Calculated properties

HCO on Ir(211) in the presence of preadsorbed Cp (1.6 × 10¹⁴ cm⁻²), surface cell area 1.82 nm² by rev-vdW-DF2 → d(C_ads–Ir_surf), shortest 1.94 Å, d(O_ads–Ir_surf), shortest 2.12 Å, d_C–H of the adsorbed species 1.11 Å, d_C–O of the adsorbed species 1.28 Å